Calculated properties

| compound | symmetry | system | method | result | experimental value |
|---|---|---|---|---|---|
| triclinic In3BiSb4O12 | P1, #1 | - | DFT (PBEsol) | one-third of the trace of the high-frequency dielectric tensor 4.685; static refractive index n(0) averaged over directions 2.165 | - |
| CdO | Fm-3m | on the lattice of CaO | WC+SOC | calculated VBM–CBM gap 0.00 eV | unstrained CdO (Fm-3m): optical gap = 2.5 eV (direct) |
| Pb3ZnTe4 | C2/m | - | HSE06 hybrid DFT | calculated VBM–CBM gap 0.39 eV | - |
| AgSnF6 | P-1 | - | HSE06 hybrid DFT | lowest Γ-point phonon frequency excluding acoustic modes (imaginary reported as negative) 44.21 cm⁻¹ | - |
| trigonal TiWSSe3 | P3m1, #156 | - | HSE06 hybrid DFT | calculated VBM–CBM gap 0.00 eV | - |
| cubic MoSi | P213, #198 | in the VSi lattice | PBEsol+SOC | calculated VBM–CBM gap 0.00 eV | - |
| Mg4MoTeO10 | Amm2 | - | HSE06 hybrid DFT | calculated VBM–CBM gap 3.56 eV | - |
| LuBiO2S | P3m1 | - | DFT (PBEsol) | crystallographic density D_x 8.952 g/cm3; ⟨d_NN⟩ 2.363 Å; unit cell dimension a 3.794 Å; c-axis length 6.667 Å; ⟨d⟩ from the Lu site to its 4 NNs 2.248 Å | - |